Computed values

Calculations on the Mössbauer signal from 193Ir nuclei in monoclinic Rh6IrZn [C2/m] with DFT (r2SCAN) yield a quadrupole splitting (Ir) of 0.66 mm/s, a field gradient Vzz (Ir) of 4.00 ×10²¹ V/m² and a field gradient's asymmetry (Ir) of 0.63.
With DFT (r2SCAN), we obtain for the Mössbauer signal from 193Ir nuclei in tetragonal YTiIr2Al [I-4m2] a quadrupole splitting (Ir) of -5.00 mm/s, a field gradient Vzz (Ir) of -30.5 ×10²¹ V/m² and a field gradient's asymmetry (Ir) of 0.63.
With r2SCAN with HSE06 band edges, we obtain for interstitial Cu in MoO3 [Pna21] (remark: further charges may be stable) a zero phonon line (hole capture at charge +2) of 1.55 eV.
With DFT (r2SCAN), we obtain for tetragonal NaPuWMoO8 [I-4] a cohesive energy of 5.99 eV/atom and a density of 7.05 g/cm³.
Calculations on monoclinic Ca15NiIr4O24 [C2] with r2SCAN+U yield a calculated band gap with spin-orbit coupling of 0.28 eV.
Calculations on Gd3Mg3PtGe2 [P-62m] with DFT (r2SCAN) yield a field gradient's asymmetry (Gd) of 0.14.
Calculations on cubic Sr4CrNb3O12 [Im-3m] with DFT (r2SCAN) yield a Curie temperature of 473 K, a mean field temperature of 557 K and a Curie Weiss temperature of 557 K.
Calculations on monoclinic Y2IrZn [P21/m] with DFT (r2SCAN) yield a field gradient Vzz (Ir) of 16.2 ×10²¹ V/m², a field gradient's asymmetry (Ir) of 0.63, a quadrupole coupling size (Ir) of 320 MHz and a highest NQR line (Ir) of 170 MHz.
With r2SCAN with spin–orbit coupling, we obtain for RbKPt2O4 [Amm2] a magnetic anisotropy constant of 0.91 MJ/m³ and a magnetic anisotropy energy of 0.94 meV per magnetic atom.
With DFT (r2SCAN), we obtain for rhombohedral K2Ir(IO3)6 [R-3] a quadrupole coupling size (Ir) of 692 MHz and a highest NQR line (Ir) of 346 MHz.
With r2SCAN with spin–orbit coupling, we obtain for orthorhombic LaYCo2 [Amm2] a magnetic anisotropy constant of 0.091 MJ/m³ and a magnetic anisotropy energy of 0.026 meV per magnetic atom.
With r2SCAN with HSE06 band edges, we obtain for Cl on O's site in hexagonal BaAl2O4 [P63] (site 6c at 0.18 0.68 0.74, in the growth that favours it most) a formation energy with Fermi level in mid gap of 0.85 eV.
Calculations on a Ho dopant on a Na site in monoclinic K3NaTh2O6 [C2/c] (in the growth environment that most promotes this defect) with r2SCAN with HSE06 band edges (remark: further charges may be stable) yield a formation energy with Fermi level in mid gap of -0.06 eV.
Calculations on tetragonal Cs2KRhOF5 [I4mm] with hybrid DFT (HSE06) yield a sizes of the largest moments within atomic spheres (O) of 0.50 μB and a sizes of the largest moments within atomic spheres (Rh) of 0.29 μB.
With DFT (r2SCAN), we obtain for the Mössbauer signal from 197Au nuclei in tetragonal GdPdAuSi2 [I-4m2] a quadrupole splitting (Au) of -0.43 mm/s, a field gradient Vzz (Au) of -4.02 ×10²¹ V/m² and a field gradient's asymmetry (Au) of 0.02.
With DFT (r2SCAN), we obtain for hexagonal La3Mg2Ag3 [P63/mcm] an electrons outside the atoms per formula unit of 0.11.
With r2SCAN with spin–orbit coupling, we obtain for monoclinic Lu2MoO6 [C2/c] a undoped Seebeck coefficient (best conducting, 900 K) of 901 μV/K.
With DFT (r2SCAN), we obtain for Co2ZnSi [Fm-3m] a Curie Weiss temperature of -53 K.
Calculations on SrCoIrB2 [I-4m2] with DFT (r2SCAN) yield a field gradient Vzz (Co) of -0.01 ×10²¹ V/m² and a field gradient Vzz (Ir) of 34.6 ×10²¹ V/m².
With r2SCAN+rVV10, we obtain for orthorhombic HgPaCl4 [Imma] a field gradient Vzz (Hg) of -2.51 ×10²¹ V/m², a field gradient's asymmetry (Hg) of 0.28, a quadrupole coupling size (Hg) of 23.5 MHz and a highest NQR line (Hg) of 11.9 MHz.
With DFT (r2SCAN), we obtain for NbFeCoZn [F-43m] a Neel temperature of 626 K, a mean field temperature of 820 K, a magnon bandwidth of 651 meV and a fastest magnon speed of 130 km/s.
With DFT (r2SCAN), we obtain for the Mössbauer signal from 193Ir nuclei in tetragonal LaScIr [P4/nmm] a quadrupole splitting (Ir) of 5.29 mm/s, a field gradient Vzz (Ir) of 34.3 ×10²¹ V/m² and a field gradient's asymmetry (Ir) of 0.00.
With r2SCAN+rVV10, we obtain for hexagonal CaAs [P63/mmc] an energy above hull of 31 meV/atom.
Calculations on β-W(111) on top of KTbS2(0001) with r2SCAN+rVV10 with HSE06 band edges (remark: this method failed a lab check: a barrier's change between two metals on one substrate; 4f levels left out) yield an electron barrier of 2.83 eV and a hole barrier of 0.32 eV.